Simulation summary

Co4NiRu [No. 12], constrained to the RuIrCo4 lattice / LDA / density of states within about 0.2 eV of the Fermi energy 1.716 states/eV per atom / near-E_F spin polarization -48.27 % / highest spin magnetic moment among all atomic sites 1.808 μ_B
N8Pb3Si3 [No. 174], biaxially strained by +1.6% in the (0001) plane / MS1 / mean atomic volume 14 Å^3/atom